DFT results

1. tetragonal BaPbTi2O6 (space group P4mm): PBE volume per atom 13.5 Å³/atom